Calculated properties

Q: What does WC give for PbSn3S4 (Cmmm)?
A: The calculated E_gap is 0.00 eV.

Task: estimate the WC result for Sc2MnAgC (P4/mmm).
Answer: density of states within about 0.4 eV of the Fermi energy 0.666 states/eV per atom and maximum spin magnetic moment on a single atom 2.893 Bohr magnetons

Task: estimate the DFT (PBEsol) result for AuMgCsS2 (Cmme, orthorhombic) (remark: without LO-TO splitting).
Answer: highest Γ-point phonon frequency 371 cm-1

Task: estimate the GW (G0W0@r2SCAN) result for 15R-zinc monosulfide (+1.2% strain applied along the [11-20] axis).
Answer: calculated E_gap 3.54 eV
When unstrained ZnS (phase not stated) is measured, the band gap is 3.6 eV (300 K).